compound	theory	result	lab value
1T-manganese dioxide	DFT-r2SCAN	density 4.37 g/cm³; energy above competing phases 72 meV/atom; cohesive energy 4.91 eV/atom	MnO2 (phase not stated): cohesive energy = 1299.1 kJ/mol (298 K); MnO2 (pyrolusite, P42/mnm): density = 5.06 g/cm³ (single crystal)
B2 HfNi	DFT-PBE	volume 16.1 Å³/atom	-